- ZrMoIr2Si2 [Pmc21]: MACE-MPA-0 (machine-learned potential) minimum optical phonon frequency ω_min at the Γ point (imaginary modes negative) 88.68 cm^-1
- Cs5RbCl6 [P-3m1]: PBEsol minimum optical phonon frequency ω_min at the Γ point (imaginary modes negative) 23.97 cm^-1
- ScTaO4 [I4_1md]: PBEsol minimum optical phonon frequency ω_min at the Γ point (imaginary modes negative) 87.08 cm^-1
- CoPdGeSi [P2_1]: MACE-MPA-0 (machine-learned potential) minimum optical phonon frequency ω_min at the Γ point (imaginary modes negative) 93.02 cm^-1
- Hg2Zn3S4Se [R3m]: PET-OMAD-S (machine-learned potential) minimum optical phonon frequency ω_min at the Γ point (imaginary modes negative) 22.59 cm^-1
- Si3GeSn2 [I-4m2]: PBEsol minimum optical phonon frequency ω_min at the Γ point (imaginary modes negative) 60.36 cm^-1
- In4AlP4Sb [I-4]: PBEsol minimum optical phonon frequency ω_min at the Γ point (imaginary modes negative) 61.11 cm^-1
- RuCuAl4 [I422]: PET-OMat-S (machine-learned potential) minimum optical phonon frequency ω_min at the Γ point (imaginary modes negative) 101.5 cm^-1
- MgSiO3 [C2/m]: SevenNet-l3i5 (machine-learned potential) minimum optical phonon frequency ω_min at the Γ point (imaginary modes negative) 160.5 cm^-1
- ordered FeSe0.5Te0.5 [P-6m2]: PET-OMat-S (machine-learned potential) minimum optical phonon frequency ω_min at the Γ point (imaginary modes negative) 83.34 cm^-1
- Fe3Co2Al [P4/mmm]: PBEsol minimum optical phonon frequency ω_min at the Γ point (imaginary modes negative) 145.2 cm^-1
- NbSnS4 [P2/m]: PBE+D3(BJ) minimum optical phonon frequency ω_min at the Γ point (imaginary modes negative) 11.99 cm^-1
- Sc3InAlN5 [Cm]: PET-MAD-S 1.6+D3(BJ) (machine-learned potential) minimum optical phonon frequency ω_min at the Γ point (imaginary modes negative) -94.07 cm^-1
- AuInSe2 [R3m]: PET-OMAD-S (machine-learned potential) minimum optical phonon frequency ω_min at the Γ point (imaginary modes negative) 35.00 cm^-1
- CaPbTe2 [R-3m]: PET-OMat-S (machine-learned potential) minimum optical phonon frequency ω_min at the Γ point (imaginary modes negative) 52.45 cm^-1
- PbSiAs2 [R3m]: SevenNet-0+D3(BJ) (machine-learned potential) minimum optical phonon frequency ω_min at the Γ point (imaginary modes negative) 14.23 cm^-1
- MgSn3O4 [I4mm]: SevenNet-0+D3(BJ) (machine-learned potential) minimum optical phonon frequency ω_min at the Γ point (imaginary modes negative) 63.10 cm^-1
- In3GaTe2Se2 [Cm]: PET-OMat-S+D3(BJ) (machine-learned potential) minimum optical phonon frequency ω_min at the Γ point (imaginary modes negative) 35.23 cm^-1
- Zn2PI [P3m1]: PBEsol minimum optical phonon frequency ω_min at the Γ point (imaginary modes negative) 46.75 cm^-1
- MgMn2Ir [Ama2]: MACE-MPA-0 (machine-learned potential) (remark: not the ground state) minimum optical phonon frequency ω_min at the Γ point (imaginary modes negative) 66.35 cm^-1
- MnFeTe2 [P-3m1]: PET-OMat-S (machine-learned potential) minimum optical phonon frequency ω_min at the Γ point (imaginary modes negative) 137.1 cm^-1
- HfTa4C5 [C2/m]: PET-MAD-S 1.6 (machine-learned potential) minimum optical phonon frequency ω_min at the Γ point (imaginary modes negative) 81.07 cm^-1
- CoAuIn2Al2 [R-3m]: PBE minimum optical phonon frequency ω_min at the Γ point (imaginary modes negative) 70.38 cm^-1
- Al5InP3As3 [Cm]: PBEsol minimum optical phonon frequency ω_min at the Γ point (imaginary modes negative) 71.14 cm^-1